When chlorine transfer from adsorbed SiCl₂ to the Si-terminated HfSi(210) surface (b < c < a setting) to form adsorbed SiCl is calculated with harmonic transition-state theory on r²SCAN+rVV10//rev-vdW-DF2 (remark: the same calculation in rev-vdW-DF2 missed its lab check on barriers), the log10 k_fwd (s⁻¹) at 200 °C is 11.0, the log10 k_fwd (s⁻¹) at 300 °C is 11.3, the log10 k_fwd (s⁻¹) at 400 °C is 11.5, the log10 kb (s⁻¹ per site, unit coverages) at 300 °C is 8.5 and the log10 of the reactive sticking probability at 300 °C is 0.0. When the reaction SiH4* + Cl* → SiH3* + HCl* on Si-terminated MnP-type RhSi(011) (axes b < a < c) precovered with 8.8 Cl per nm² (lateral cell area: 1.58 nm²) is calculated with harmonic transition-state theory on rev-vdW-DF2 (remark: this method missed its lab check on clean surfaces' barriers; DFT didn't follow the whole path), the log₁₀(k1/s⁻¹), forward step, per site with θ = 1 for each adsorbed reactant, T = 200 °C is 2.1, the log₁₀(k1/s⁻¹), forward step, per site with θ = 1 for each adsorbed reactant, T = 300 °C is 3.6, the log₁₀(k1/s⁻¹), forward step, per site with θ = 1 for each adsorbed reactant, T = 400 °C is 4.6 and the log10 kb (s⁻¹ per site, unit coverages) at 300 °C is 1.7. We ran harmonic transition-state theory on RPBE//rev-vdW-DF2 on splitting of chemisorbed AlI₂ into adsorbed AlI and an iodine adatom on Al-terminated NiAl(100) (remark: an adsorbate has partly split) and found that its log10 k_fwd (s⁻¹) at 200 °C is 12.9, its log10 k_fwd (s⁻¹) at 300 °C is 12.7 and its log10 k_fwd (s⁻¹) at 400 °C is 12.6. We ran harmonic transition-state theory on rev-vdW-DF2 on the reaction Zr(cyclo[C(CH3)CHCCHCH])* → Zr* + cyclo[C(CH3)CHCCHCH]* on Al-terminated D023-ZrAl3(110) (remark: this method missed its lab check on barriers) and found that its log10 k_fwd (s⁻¹) at 200 °C is -11.3, its log10 k_fwd (s⁻¹) at 300 °C is -7.0, its log10 k_fwd (s⁻¹) at 400 °C is -4.0 and its log10 kb (s⁻¹ per site, unit coverages) at 300 °C is 6.6. We ran harmonic transition-state theory on optB88-vdW//rev-vdW-DF2 on AlH(CH₃)I* → AlH(CH₃)* + I*, Al/Cu-terminated θ-CuAl₂(101) (remark: the same calculation in rev-vdW-DF2 missed its lab check on barriers; the saddle has no imaginary mode on a rigid slab) and found that its log10 k_fwd (s⁻¹) at 200 °C is 12.4, its log10 k_fwd (s⁻¹) at 300 °C is 12.4, its log10 k_fwd (s⁻¹) at 400 °C is 12.5, its log10 kb (s⁻¹ per site, unit coverages) at 300 °C is 11.4 and its log10 of the reactive sticking probability at 300 °C is 0.0. When SiBr₃I* → SiBr₂I* + Br* on the Mo/Si-terminated (110) surface of tetragonal MoSi₂ is calculated with harmonic transition-state theory on rev-vdW-DF2 (remark: this method missed its lab check on barriers; the barrier may be too low, as DFT didn't follow the whole path), the log10 k_fwd (s⁻¹) at 200 °C is 9.1, the log10 k_fwd (s⁻¹) at 300 °C is 9.6, the log10 k_fwd (s⁻¹) at 400 °C is 10.0, the log10 kb (s⁻¹ per site, unit coverages) at 300 °C is 3.1 and the log10 of the reactive sticking probability at 300 °C is 0.0. When the reaction Hf(MeCp)2(NH)* + H* → Hf(MeCp)(NH)* + MeCpH* on Hf/N-terminated HfN(100) (MeCpH: 1-methylcyclopentadiene) is calculated with harmonic transition-state theory on RPBE//rev-vdW-DF2 (remark: an adsorbate's ring lies on the surface, and has nearly left its metal; the barrier may be far too high, as the path may not begin at the reactant's lowest pose; only an estimate, as no saddle converged), the log₁₀(k1/s⁻¹), forward step, per site with θ = 1 for each adsorbed reactant, T = 200 °C is -3.9, the log₁₀(k1/s⁻¹), forward step, per site with θ = 1 for each adsorbed reactant, T = 300 °C is -0.9 and the log₁₀(k1/s⁻¹), forward step, per site with θ = 1 for each adsorbed reactant, T = 400 °C is 1.2. When the reaction cyclo[CCCH2CH2CCHCH2CH2]* → cyclo[CCCH2CH2CCCH2CH2]* + H* on Ir(100) is calculated with harmonic transition-state theory on optB88-vdW//rev-vdW-DF2 (remark: the same calculation in rev-vdW-DF2 missed its lab check on barriers), the log10 k_fwd (s⁻¹) at 200 °C is 12.1, the log10 k_fwd (s⁻¹) at 300 °C is 12.2, the log10 k_fwd (s⁻¹) at 400 °C is 12.4 and the log10 kb (s⁻¹ per site, unit coverages) at 300 °C is 6.9. We ran harmonic transition-state theory on r²SCAN+rVV10//rev-vdW-DF2 on the reaction Rh(cod)(Cp)* → Rh(cyclo[CH2CH2CHCHCH2CHCHCH])(Cp)* + H* on Rh(211) precovered with 7.3 CO per nm² (1.78 nm² cell, cod: 1,5-cyclooctadiene) (remark: the same calculation in rev-vdW-DF2 missed its lab check on clean surfaces' barriers; an adsorbate's ring lies on the surface, and has nearly left its metal; the barrier may be far too high, as the path may not begin at the reactant's lowest pose; the slab's lower magnetic state isn't used; may be too fast, as any rise to the separated fragments isn't counted) and found that its log10 k_fwd (s⁻¹) at 200 °C is 6.2, its log10 k_fwd (s⁻¹) at 300 °C is 7.3 and its log10 k_fwd (s⁻¹) at 400 °C is 8.1. We ran harmonic transition-state theory on RPBE//rev-vdW-DF2 on the reaction Ni(CH2CHCH2)2* → Ni(CH2CHCH2)* + CH2CHCH2* on Si-terminated NiSi2(111) precovered with 15.6 Si per nm² (1.15 nm² cell) (remark: may be too fast, as any rise to the separated fragments isn't counted) and found that its log10 k_fwd (s⁻¹) at 200 °C is 12.5, its log10 k_fwd (s⁻¹) at 300 °C is 12.6, its log10 k_fwd (s⁻¹) at 400 °C is 12.7 and its log10 of the reactive sticking probability at 300 °C is -1.4. When the reaction SiCH3* + H* → CH4* + Si* on Si/Ti-terminated C54-TiSi2(131) (axes a < b < c) is calculated with harmonic transition-state theory on RPBE//rev-vdW-DF2, the log₁₀(k1/s⁻¹), forward step, per site with θ = 1 for each adsorbed reactant, T = 200 °C is -8.8, the log₁₀(k1/s⁻¹), forward step, per site with θ = 1 for each adsorbed reactant, T = 300 °C is -4.9, the log₁₀(k1/s⁻¹), forward step, per site with θ = 1 for each adsorbed reactant, T = 400 °C is -2.1 and the log10 kb (s⁻¹ per site, unit coverages) at 300 °C is -7.0. We ran harmonic transition-state theory on rev-vdW-DF2 on the reaction RuO(EtCp)* → RuO* + (EtCp)* on Ru(10-11) (remark: this method missed its lab check on barriers; DFT didn't follow the whole path) and found that its log10 k_fwd (s⁻¹) at 200 °C is -0.3, its log10 k_fwd (s⁻¹) at 300 °C is 1.9, its log10 k_fwd (s⁻¹) at 400 °C is 3.3 and its log10 kb (s⁻¹ per site, unit coverages) at 300 °C is -1.3. When the dissociation of adsorbed HCl into adsorbed Cl and H on the Si-terminated Mo₃Si(110) surface precovered with 11.8 O per nm² (lateral cell area: 1.35 nm²) is calculated with harmonic transition-state theory on r²SCAN+rVV10//rev-vdW-DF2 (remark: the same calculation in rev-vdW-DF2 missed its lab check on clean surfaces' barriers; the surface itself rearranges; an adsorbed state may be short-lived; the layer has a lower arrangement that the search missed), the log10 k_fwd (s⁻¹) at 200 °C is 5.9, the log10 k_fwd (s⁻¹) at 300 °C is 7.1 and the log10 k_fwd (s⁻¹) at 400 °C is 8.0. When the reaction SiH3N(CH3)2* → N(CH3)2* + SiH3* on Si-terminated IrSi(011) (axes b < a < c) precovered with 19.1 Ir per nm² (lateral cell area: 1.57 nm²) is calculated with harmonic transition-state theory on RPBE//rev-vdW-DF2 (remark: it may split as it lands; only an estimate, as no saddle converged; may be too fast, as any rise to the separated fragments isn't counted; a reactant or product has no intact minimum; further bonds break past the saddle), the log10 k_fwd (s⁻¹) at 200 °C is 9.9, the log10 k_fwd (s⁻¹) at 300 °C is 10.3 and the log10 k_fwd (s⁻¹) at 400 °C is 10.6. When the reaction Al(CH3)3* → Al(CH3)2* + CH3* on Al-terminated RuAl(100) precovered with 3.1 (Cp) per nm² (lateral cell area: 1.61 nm²) is calculated with harmonic transition-state theory on rev-vdW-DF2 (remark: this method missed its lab check on clean surfaces' barriers; the barrier may be far too high, as the path may not begin at the reactant's lowest pose), the log10 k_fwd (s⁻¹) at 200 °C is -7.2, the log10 k_fwd (s⁻¹) at 300 °C is -4.3, the log10 k_fwd (s⁻¹) at 400 °C is -2.2 and the log₁₀ of the reaction probability per gas-surface collision at 300 °C, without blocking by the layer is -16.1. When SiN(C(CH₃)(NCH₃))(CH₃)* + H* formation from SiHN(C(CH₃)(NCH₃))(CH₃)* on (110)-oriented, Co/Si-terminated CoSi₂ is calculated with harmonic transition-state theory on optB88-vdW//rev-vdW-DF2 (remark: the same calculation in rev-vdW-DF2 missed its lab check on barriers), the log10 k_fwd (s⁻¹) at 200 °C is 4.6, the log10 k_fwd (s⁻¹) at 300 °C is 6.1, the log10 k_fwd (s⁻¹) at 400 °C is 7.2 and the log10 kb (s⁻¹ per site, unit coverages) at 300 °C is 3.2.